r2SCAN predicts that the (130) surface plane of CsCuSe4Sm2 (space group Cmcm) (remark: 4f levels left out) has an ionization energy of 4.30 eV.
r2SCAN+rVV10 predicts that the (0001) surface plane of Sb2SnTe4 (space group R-3m) has an ionization energy of 5.07 eV.